{"formula": "Ta2IrGa3", "sg": "P63/mmc", "xc": "r²SCAN", "cell volume per atom [A^3/atom]": 15.2}
{"formula": "tetragonal SnPd₄Mg₅", "sg": "#123", "case": "119Sn Mössbauer spectrum", "xc": "r²SCAN", "δ(Sn) relative to CaSnO₃ or SnO₂ [mm/s]": 2.40, "quadrupole splitting ΔEQ of Sn [mm/s]": 0.55, "tin electric field gradient (Vzz) [×10²¹ V/m²]": -6.60, "EFG asymmetry (Sn)": 0.00}
{"formula": "rhombohedral Ni₂Mg₃", "sg": "#148", "xc": "r²SCAN", "elastic constant C11 [GPa]": 115, "elastic constant C12 [GPa]": 50.6, "elastic constant C13 [GPa]": 38.3, "elastic constant C33 [GPa]": 125, "elastic constant C44 [GPa]": 22.1, "elastic constant C14 [GPa]": -1.8}
{"formula": "quasi-skutterudite Sn₁₃Co₄Ca₃", "xc": "r²SCAN", "calcium electric field gradient (Vzz) [×10²¹ V/m²]": 1.71, "EFG asymmetry (Ca)": 0.00, "size of the Ca NMR quadrupolar coupling CQ [MHz]": 1.68, "highest ν_NQR(Ca) [MHz]": 0.361, "cobalt electric field gradient (Vzz) [×10²¹ V/m²]": 1.61, "EFG asymmetry (Co)": 0.00}
{"formula": "YNiRu2B", "sg": "P4/mmm", "xc": "r²SCAN", "bulk modulus [GPa]": 190}
{"formula": "PdGaAl", "sg": "I4mm", "xc": "r²SCAN", "n(Al 3p) per atom summed over filled states": 2.0, "centroid of the occupied Al 3p PDOS (EF = 0) [eV]": -4.86}
{"formula": "CrFe2Rh", "sg": "Pmm2", "xc": "r²SCAN", "optical absorption per unit volume of a small spherical particle in water between 400 and 700 nm [μm²/μm³]": 11, "optical absorption per unit volume of a small spherical particle in water between 700 and 1350 nm [μm²/μm³]": 3.6}
{"formula": "tetragonal Pt₃Pd₂", "sg": "#139", "xc": "r²SCAN", "DOS(EF) [per eV per atom]": 1.55}
{"formula": "tetragonal Au₄AgNi", "sg": "#123", "xc": "r²SCAN", "magnetization M [μB per atom]": 0.00}
{"formula": "NaLiFe2Si4O12", "sg": "C2", "xc": "r2SCAN+U", "splitting between the top valence band and the next same-spin band [eV]": 0.02}
{"formula": "orthorhombic Ag₂Y₅Si₂", "sg": "#64", "xc": "r²SCAN", "reflectance (λ = 450 nm) [%]": 46, "reflectance (λ = 550 nm) [%]": 45, "reflectance (λ = 633 nm) [%]": 50, "reflectance (λ = 650 nm) [%]": 50}
{"formula": "monoclinic MgSbO₂Cl", "sg": "#11", "xc": "r2SCAN+rVV10", "cell volume per atom [A^3/atom]": 16.0}
{"formula": "tetragonal ZnPt₃Ca₂Si₄", "sg": "#115", "xc": "r²SCAN", "bulk modulus [GPa]": 126}
{"formula": "tetragonal Tl₅Se₂I", "sg": "#140", "xc": "r2SCAN+rVV10", "splitting of the top two valence bands [eV]": 0.01}
{"formula": "tetragonal NpO₂Br₂", "sg": "#139", "xc": "r2SCAN+rVV10", "E above hull [meV/atom]": 126, "cohesive energy per atom [eV atom⁻¹]": 4.81, "crystallographic density Dx [g/cm³]": 5.53, "formation energy E_f calculated with spin–orbit coupling (SOC) [eV atom⁻¹]": -2.150}
{"formula": "monoclinic Li₂MnAsO₇C", "sg": "#11", "xc": "r2SCAN+U", "electron band mass [mₑ]": 1.50}